DFT results

- amorphous In-Ga-Zn-O (In:Ga:Zn = 2:3:1), O atom (neighbours Ga at 1.97 Å (which has 5 O), Ga at 2.02 Å (5 O), In at 2.29 Å (6 O), In at 2.31 Å (6 O)), no defects, quench no. 2, restructured to lower energy, spectral broadening 1 eV, energy calibration based on the experimental peak position of ZnO: LAK with a full core hole on r2SCAN geometries (remark: not checked against measurements; a learned potential made the glass) absolute height of the 1st of 3 peaks in the oxygen K-edge absorption spectrum 1.55 Mb, maximum cross-section σ_max of O K-edge absorption peak 2 of 3 0.73 Mb, absolute height of the 3rd of 3 oxygen K-edge absorption peaks 0.53 Mb